{"compound": "La4Ir3Ge", "space_group": "Pmm2", "method": "r2SCAN meta-GGA", "density of electronic states g(E) within roughly 0.2 eV on either side of the Fermi level [states/eV per atom]": 0.556}
{"compound": "Hf4FeZn3", "space_group": "P4/mmm", "system": "spins ferromagnetic", "method": "DFT (PBEsol)", "unit-cell parameter a [angstrom]": 3.199, "unit-cell edge length c [angstrom]": 13.04, "theoretical density [g/cm³]": 12.02, "mean distance to the closest neighbouring atom [angstrom]": 2.771}
{"compound": "Sn4SSe6Te", "space_group": "P3m1", "system": "+3% uniaxial strain along [11-20]", "method": "rVV10", "density of electronic states g(E) within roughly 0.4 eV on either side of the Fermi level [states/eV per atom]": 0.271, "elastic strain energy [meV/atom]": 4.713, "stress along the uniaxial loading direction (positive for tension) [GPa]": 1.722}
{"compound": "MnFe5Co2", "space_group": "I4/mmm", "method": "PBEsol+DMFT", "calculated bandgap energy [eV]": 0.00}
{"compound": "Mg2SnSe4", "space_group": "I-42m", "method": "DFT (PBEsol)", "remark": "without LO-TO splitting", "highest optical phonon frequency at Γ [cm-1]": 278}
{"compound": "Cu2CdGeSe2Te2", "space_group": "P1", "system": "P1 order with 67% unlike pairs", "method": "r²SCANh", "remark": "doubtful: it includes the strain energy of another functional's geometry", "energy difference ΔE with respect to the C2 ordered configuration [meV/atom]": 15.16}
{"compound": "CrFe", "space_group": "Pmma", "method": "DFT (PBEsol)", "formation energy [eV per atom]": 0.11}
{"compound": "Hf4ZrRh", "space_group": "P4/mmm", "system": "-0.5% uniaxial strain along [001]", "method": "DFT (PBEsol)", "calculated bandgap energy [eV]": 0.00}